First-principles data

1. intermetallic Ru₃Ni [P-6m2, #187], (11-20) surface, 6.7 Å thick film: HSE06 hybrid DFT (remark: doubtful: it includes the strain energy of another functional's geometry) surface energy 3.31 J/m2
2. intermetallic PtAg [R-3m, #166], (10-11) surface, 9.6 Å thick film: r2SCAN meta-GGA surface energy 1.38 J/m2
3. gamma-As₂Rh₂Sr, (101) surface, 7.6 Å thick film: r²SCAN+SOC (remark: doubtful: it includes the strain energy of another functional's geometry) surface energy 0.83 J/m2
4. intermetallic Ba₆Mg₂In [Fmmm, #69], (001) surface, 9.1 Å thick film: PET-MAD-S 1.6 (machine-learned potential) surface energy 0.34 J/m2